compound & case & method & result \\
\hline
first transition state in the aqueous cleavage of the Hf-O bond of Hf(OH)3-OZr(OH)3 (a cluster model of doped or mixed HfO2) by H2O2 (keeping its O-O bond) & 3 further explicit waters, etchant at 1 mol/L, a path on which the metal first binds the new group; at this point: Hf-O forms & ωB97M-V/SMD//B3LYP-D4 & Wiberg bond order (WBO) of the hafnium–oxygen bond to the leaving group 0.41; net atomic charge of the hafnium centre from intrinsic atomic orbitals 1.76 e; intrinsic atomic orbital (IAO) charge of the departing oxygen -0.82 e; Wiberg index of the developing Hf···O bond 0.05 \\
second transition state in the aqueous cleavage of the Hf-O bond of Hf(OH)3-OHf(OH)3 (a cluster model of HfO2) by HO2⁻ (keeping its O-O bond) & 3 further explicit waters, etchant at 1 mol/L, a path on which the metal first binds the new group; at this point: H transfer & ωB97M-V/SMD//B3LYP-D4 & Wiberg bond order (WBO) of the hafnium–oxygen bond to the leaving group 0.45; net atomic charge of the hafnium centre from intrinsic atomic orbitals 1.70 e; intrinsic atomic orbital (IAO) charge of the departing oxygen -0.82 e \\
third transition state in the aqueous cleavage of the Hf-O bond of Hf(OH)3-OHf(OH)3 (a cluster model of HfO2) by F⁻ & no further explicit waters, etchant at 1 mol/L, a path on which the metal first binds the new group; at this point: Hf-O breaks & ωB97M-V/SMD//B3LYP-D4 & Wiberg bond order (WBO) of the hafnium–oxygen bond to the leaving group 0.05; net atomic charge of the hafnium centre from intrinsic atomic orbitals 1.87 e; intrinsic atomic orbital (IAO) charge of the departing oxygen -0.89 e \\
transition state in the aqueous cleavage of the Hf-O bond of Hf(OH)3-OTi(OH)3 (a cluster model of doped or mixed HfO2) by OH⁻ & 3 further explicit waters, etchant at 1 mol/L, hydrolysis; at this point: Hf-O breaks & ωB97M-V/SMD//B3LYP-D4 & Wiberg bond order (WBO) of the hafnium–oxygen bond to the leaving group 0.04; net atomic charge of the hafnium centre from intrinsic atomic orbitals 1.75 e; intrinsic atomic orbital (IAO) charge of the departing oxygen -0.78 e \\
the third transition state in the aqueous cleavage of the Hf-O bond of Hf(OH)3-OSi(OH)3 (a cluster model of a silicate of Hf) by HF with H3O⁺ & 3 further explicit waters, etchant at 1 mol/L, its parts already together, a path on which the metal first binds the new group; at this point: Hf-O breaks & ωB97M-V/SMD//B3LYP-D4 & Wiberg bond order (WBO) of the hafnium–oxygen bond to the leaving group 0.12; net atomic charge of the hafnium centre from intrinsic atomic orbitals 1.83 e; intrinsic atomic orbital (IAO) charge of the departing oxygen -0.89 e \\
the second intermediate in the aqueous cleavage of the Hf-O bond of Hf(OH)3-OTi(OH)3 (a cluster model of doped or mixed HfO2) by H3PO4 & 3 further explicit waters, etchant at 1 mol/L, a path on which the metal first binds the new group; at this point: with the bond whole and a new group other than water on the metal & ωB97M-V/SMD//B3LYP-D4 & Wiberg bond order (WBO) of the hafnium–oxygen bond to the leaving group 0.47; net atomic charge of the hafnium centre from intrinsic atomic orbitals 1.72 e; intrinsic atomic orbital (IAO) charge of the departing oxygen -0.78 e \\